With r2SCAN+rVV10, we obtain for the reaction [C2H3O2]* + Mo(CO)6 → [C2H3O2]Mo(CO)5* + CO at a full inhibitor layer of acetic acid (bound by AcOH + NH2* → C2H3O2* + NH3; 4.3 per nm²) on a-Si<sub>3</sub>N<sub>4</sub> slab terminated by NH<sub>2</sub> (4.3 nm⁻²) and NH (4.3 nm⁻²) (cell footprint 1.16 nm²) (remark: one patch of a glass that a learned potential made; the slab has a lower form) a r‡(Mo–O) for the reacting atoms of 2.65 Å and a r‡(Mo–C) for the reacting atoms of 2.80 Å.

Calculations on the reaction Mo(CO)6 → Mo(CO)5* + CO at a full inhibitor layer of butyl(dimethylamino)dimethylsilane (bound by SiMe2(nBu)(NMe2) + H* → SiC6H15* + C2H7N; 2.1 per nm²) on amorphous SiO2 with 4.1 OH per nm² (1.45 nm² cell) with r2SCAN+rVV10 (remark: one patch of a glass that a learned potential made; the slab has a lower form) yield a r‡(Mo–O) for the reacting atoms of 3.47 Å and a r‡(Mo–C) for the reacting atoms of 3.40 Å.

Calculations on the reaction [C5H7O2]* + Mo(C6H6)2 → [C5H7O2]Mo(C6H6)* + C6H6 at a full inhibitor layer of acetylacetone (enol) (bound by Hacac + OH* → C5H7O2* + H2O; 3.6 per nm²), less one molecule per cell, on a-Al<sub>2</sub>O<sub>3</sub> slab with 7.2 surface OH per nm² (cell footprint 1.11 nm²) with r2SCAN+rVV10 (remark: an unconfirmed saddle; one patch of a glass that a learned potential made; the slab has a lower form) yield a r‡(Mo–O) for the reacting atoms of 2.10 Å, a reacting Mo-C distance at the transition state, shortest of 6 of 2.27 Å and a longest reacting Mo–C distance at the TS (of 6) of 2.86 Å.

With r2SCAN+rVV10, we obtain for the reaction [C5H7O2]* + MoO2Cl2 → Cl* + [C5H7O2]MoO2Cl* at a full inhibitor layer of acetylacetone (enol) (bound by Hacac → C5H7O2* + ½ H2; 2.7 per nm²) on bare W(110) (1.48 nm² cell) (remark: an unconfirmed saddle) a r‡(Mo–O) for the reacting atoms of 2.06 Å, a r‡(Mo–Cl) for the reacting atoms of 3.13 Å and a r‡(Cl–W) for the reacting atoms of 2.41 Å.